Within r²SCAN, tetragonal RaCuSi2O6 in I4/mmm is found to have an in-plane (ab) hole effective mass of 12 m_e.
Ca3Al2(SO4)(OH)2F8·2H2O in C2/c was studied in r²SCAN, where its effective hole mass along a direction tilted 6° from the c axis equals 28 m_e.
tetragonal RbK2PtO4 in I-4m2 was studied in r²SCAN, where its in-plane (ab) hole effective mass equals 4.2 m_e and its mh* along c equals 16 m_e.
triclinic CuSe2Br6 in P-1 was studied in r2SCAN+rVV10, where its hole mass 5° off [111] equals 1.2 m_e, its mh at 23° to [100] equals 3.3 m_e and its hole mass 13° off [1−11] equals 12 m_e.